Simulation summary

trigonal NaGeBiTe$_3$ (space group P3m1) by PET-OMat-S (machine-learned potential) -> average volume per atom 31.7 Å³/atom